First-principles data

- wurtzite-type AlN with boron substituted on 16.7% of the cation sites, (0001) film, in-plane biaxial strain -2%, a single quasi-random Al40B8N48 configuration: r2SCAN+rVV10 mean BEC of Al perpendicular to c 2.54 e, mean Z*33 of Al (3 ∥ c) 2.69 e, mean BEC of B perpendicular to c 2.28 e, mean Z*33 of B (3 ∥ c) 2.39 e, mean BEC of N perpendicular to c -2.49 e, mean Z*33 of N (3 ∥ c) -2.64 e
- polar o-Hf0.5Zr0.5O2 with 18.8% of the cations replaced by Ce, stress-free, one Hf13Zr13Ce6O64 SQS, most favourable unconstrained ferroelectric reversal path identified in a cell of 32 f.u.: HSE06 on r2SCAN+rVV10 geometries theoretical band-gap energy (at the transition state) 3.82 eV
- a-Zr2Al2O7, reaction Al-O + NH3 → Al-NH2 + H-O of one molecule with one Al-O bond, one representative site: d(Al–O) = 1.96 Å, attacked Al neighbors 5 O, leaving O neighbors 1 Al + 2 Zr, ∠Al–O–X = 102°, 139° from this bond: r2SCAN+rVV10 (remark: a learned potential made the glass; other bonds change too; the attacked bond doesn't fully break) zero-point energy correction to the transition-state energy relative to the free gas and the empty glass 0.15 eV, change in zero-point energy on reaction (from the free molecule and the empty glass) 0.17 eV
- a-Ga-Zn-O (cation ratio Ga:Zn = 5:1), Ga atom (neighbours O at 1.78, 1.82, 1.88 and 1.88 Å; nearest metal Ga at 2.98 Å; 4.59 Å from the defect) at an O vacancy (charge +1; the missing O was bonded to 2 Ga and 1 Zn; nearest metals Ga at 1.9 Å, Ga at 1.9 Å, Zn at 2.6 Å, Ga at 3.1 Å and Ga at 3.3 Å): LAK on r2SCAN geometries (remark: not checked against measurements; a learned potential made the glass; the isotropic part lacks core polarization; this form is never the stable one in HSE06) isotropic hyperfine coupling a_iso of gallium-69 54.9 MHz, ⁶⁹Ga principal hyperfine coupling (smallest in magnitude) 50.9 MHz, intermediate-magnitude principal value of the ⁶⁹Ga hyperfine tensor 51.5 MHz, principal value of A(⁶⁹Ga) with the largest magnitude 62.2 MHz
- SiO2 (amorphous, Si-CH3 coverage 4.1 nm⁻²), Hf atom (in a molecule with no bond to the surface; bonded to 3 N and 5 C) of intact adsorbed HfCp(NMe2)3, surface coverage 0.69 nm⁻²: PBEsol ΔSCF on r2SCAN+rVV10 geometries (remark: not checked against measurements; one small patch, and a learned potential made the glass; less sure for a transition metal in a compound) Hf 4f7/2 core-electron binding energy shift (ΔCEBE) from Hf attached to 3 N and 5 C in gaseous (C5H5)Hf[N(CH3)2]3 -0.67 eV
- an isolated pair of neutral Ne and Y atoms, lowest electronic state found, relative to the separate atoms: scalar-relativistic Hartree-Fock (remark: not checked against measurements) E_int at R = 1.1 Å 47.03 eV, E_int at R = 1.2 Å 32.36 eV, E_int at R = 1.3 Å 22.14 eV, E_int at R = 1.4 Å 15.00 eV, E_int at R = 1.5 Å 10.08 eV, E_int at R = 1.6 Å 6.753 eV
- HfO2-covered GaAs(110), O atom (bonded to 3 Hf at 2.06 to 2.10 Å; 4.2 Å into the amorphous HfO2 from the interface) in a stack: hybrid DFT (HSE06) (remark: one small model of the interface) ground-state IAO charge of O -0.77 e
- 3C-SiC:In (F-43m, 0.926% of Si sites, [In] = 4.5×10²⁰ cm⁻³), periodic dopants in charge state q = 0, undoped lattice parameters from r2SCAN, w/o SOC: TASK on r2SCAN geometries (remark: not checked against measurements; its carriers are neither clearly free nor bound; the valence band edge is ill-defined) theoretical VBM-referenced mean energy of the in-gap impurity band (IB) for minority spin 0.08 eV, theoretical bottom of the in-gap minority-spin impurity band, measured from the valence band maximum 0.05 eV, theoretical E_top − E_VBM of the minority-spin in-gap impurity band 0.13 eV, in-gap impurity band (IB) occupancy for minority spin 63 %, in-gap IB weight on In (minority spin, ↓) 8 %, projection of the spin-down (minority) in-gap impurity band onto the atoms adjacent to In 21 %